First-principles data

At the HSE06 hybrid DFT level, Al on Hf's site next to interstitial H in monoclinic HfO2 [P21/c] (charge -1, spin 1/2, about C1 symmetry, nucleus: Hf with 7 O at 2.07 to 2.23 Å, 3.26 Å from the atom with the most spin) (remark: hardly checked against measurements for such a metal; this charge is never the stable one; the orbital term is left out, and may be large; the isotropic part lacks core polarization) shows a ¹⁷⁷Hf Fermi contact hyperfine interaction of -17.5 MHz and a ¹⁷⁷Hf anisotropic hyperfine parameter b (A∥ = a + 2b) of 5.05 MHz.